Computed values

We ran DFT-PBEsol on the band of the antisymmetric C-H stretch of CH3 bonded to Ge (2 modes per cell) at the reacting site before the step CH3* + H* → CH4(g) (at two bonded surface atoms (Ge-CH3 and Ge-H)) on Si(110) with adsorbed H covering the rest of the surface (1.3 nm² surface cell) (remark: not checked against measurements) and found that its absolute IR intensity A per cell (E-field perpendicular to the surface) is 0.2 km/mol.
We ran DFT-r2SCAN on the I interstitial (I_i) in orthorhombic RhSi [Pnma, #62] (energetically most favorable site, I dislodges Si and takes its place, 6 Rh and 4 Si around I, host Si moved off regular sites) (remark: rough, from a coarse k-mesh) and found that its defect relaxation volume is 28.6 Å3.
When an intermediate of the gas-phase reaction Ru(EtCp)(dmpd) + Si(NH2)4 → Ru(EtCp)(NH2) + Si(NH2)3(CH(C(CH2)(CH3))2) (singlet, with both the old and the new bonds; second reactant: a molecular model of an amino group; surface modeled: silicon nitride; dmpd: 2,4-dimethylpentadienyl) is calculated with PBE0-D3(BJ)//ωB97X-D3(BJ) (remark: not checked against measurements), the ΔH(298 K) relative to separated reactants is 102.2 kJ mol⁻¹.
We ran rev-vdW-DF2 on SiH3 adsorbed on Si-terminated CoSi2(111) precovered with 3.4 ethylcyclopentadienyl (EtCp) per nm² (supercell area of 1.49 nm²) (remark: this method missed its lab check on clean surfaces; the surface itself rearranges; the layer has a lower arrangement that the search missed; the clean surface's cell may differ in width) and found that its ΔΔE_ads vs. clean surface (positive = weaker binding) is 0.24 eV.
We ran LAK on r²SCAN geometries on an O atom (bonded to 3 In; to 4 In without the defect; 2.40 Å from the defect) at an O vacancy holding one H (charge +1; as H on metal; the missing O was bonded to 3 In and 1 Ga; nearest metals In at 2.5 Å, In at 2.5 Å, In at 2.7 Å, Ga at 2.7 Å and In at 3.0 Å) in a-In-Ga-O (cation ratio In:Ga = 1:1) (remark: such values missed their lab check; a learned potential made the glass; includes a lasting rearrangement of the glass) and found that its ¹⁷O NMR quadrupolar coupling parameter C_Q is 4.05 MHz.
When Cu substituting for Al at the coincidence interface of RuAl(110) with N-terminated TiN(111) (one solute atom per 1.64 nm², matched at 13:21 surface cells, rotated by 11.3°, TiN strained by 1.7% and -1.2%) is calculated with DFT-PBEsol (remark: the same calculation in r2SCAN missed its lab check; an idealized interface, with no sites tried inside the TiN), the solute-induced change in the work of separation per solute atom in the Rice-Wang model, solute on the RuAl side after fracture (negative = embrittling) is 0.00 eV.
We ran r²SCAN with half a core hole on an O atom (neighbours Ga at 1.82 Å (which has 4 O), Ga at 1.88 Å (4 O), In at 2.28 Å (6 O); 2.59 Å from the defect) at an O vacancy (charge 0; the missing O was bonded to 2 In and 1 Ga; nearest metals In at 1.7 Å, In at 2.1 Å, Ga at 2.4 Å, Ga at 3.1 Å and Ga at 3.4 Å) in a-InGaZnO4 cooled at a rate of 270 × 10¹² K/s (remark: such values missed their lab check; a learned potential made the glass; the structure isn't a minimum in HSE06) and found that its O K-edge absorption onset shift relative to the same atom without the defect is -0.12 eV and its O K-edge XAS centroid shift vs. the same atom in the defect-free structure is -0.25 eV.
When Y on Al's site next to Zn on Al's site in wurtzite AlN [P63mc] (charge 0, spin 1/2, about Cs symmetry, nucleus: Al with 4 N at 1.85 to 1.91 Å, 3.38 Å from the atom with the most spin, mean of 2 alike) is calculated with PBEsol on HSE06 geometries (remark: the isotropic part lacks core polarization), the ²⁷Al isotropic hyperfine coupling constant is -4.20 MHz and the b(²⁷Al) = (A∥ − A_iso)/2 is 0.22 MHz.